r²SCAN predicts that Hf3Zn5 [Cmcm] has an average net Bader charge per Hf atom of 1.43 e and an average net Bader charge per Zn atom of -0.86 e.

r²SCAN gives In2PdEu [Cmcm, orthorhombic] a saturation magnetic polarisation Js of 0.88 T and a DOS spin polarization at EF of 44 %.

r²SCAN gives PtRh4V3 [Pmma, orthorhombic] a mean Bader basin volume V_Bader of V of 9.8 Å^3, a mean Bader basin volume V_Bader of Rh of 15.9 Å^3 and a mean Bader basin volume V_Bader of Pt of 16.7 Å^3.

r2SCAN+rVV10 predicts that NpBr2F [R3m, rhombohedral] has an average net Bader charge per Np atom of 2.13 e, an average net Bader charge per Br atom of -0.66 e and an average net Bader charge per F atom of -0.81 e.

r²SCAN gives Ta2HfScC4 [P2/m, monoclinic] a formation enthalpy of -0.9 eV per atom.

r²SCAN gives ZnCuF6 [P-31c, trigonal] a formation enthalpy of -1.8 eV per atom.

r2SCAN+rVV10 gives Tl2Cs3Br5Cl2 [I4/mmm, tetragonal] a ħω_p (intraband, unscreened) of 2.36 eV, a lowest principal unscreened plasma frequency of 0.08 eV, a first (lowest) plasmon energy of 1.45 eV, an interband threshold energy Eib of 2.13 eV, an above-plasmon transparency window width of 0.68 eV and a solar-weighted absorptance of an optically thick sample of 73 %.

r2SCAN+rVV10 predicts that KAuZrTe2Se [P21/m] has an electric field gradient (EFG) Vzz at potassium nuclei of 0.73 ×10²¹ V/m², an EFG asymmetry parameter η at the K site of 0.55, a K quadrupolar coupling constant CQ (absolute value) of 1.07 MHz, a highest K NQR frequency of 0.561 MHz, an electric field gradient (EFG) Vzz at zirconium nuclei of -4.04 ×10²¹ V/m² and an EFG asymmetry parameter η at the Zr site of 0.73.